DFT results

| Formula | Case | Method | Remark | Lower limit of log_10[R$_{uptake}$(Ru(0001))/R$_{uptake}$(SiOCH)] at 150 °C | Upper limit of log10 of the uptake rate on Ru(0001) over that on SiOCH at 150 °C |
|---|---|---|---|---|---|
| pristine Ru(0001) against a methylated amorphous SiO$_{2}$ model of SiOCH bearing 2.8 Si-CH$_{3}$ and 1.4 OH groups per nm² | initial uptake of bis(ethylcyclopentadienyl)ruthenium after the inhibitor trimethylamine (100 Pa; a full layer wherever it stays), precursor at 10 Pa | transition-state theory on rev-vdW-DF2//r²SCAN+rVV10 (no better than guessing on published processes) | this method missed its lab check on sticking probabilities; first steps on ideal surfaces, not a film's selectivity; one patch of a glass that a learned potential made; the limits are for a further step that takes 1 s or no time; the slab may have a lower form; this approach missed its lab check on selectivity; uptake on Ru(0001) is rough; uptake on SiOCH may be too high | 8.9 | 11.8 |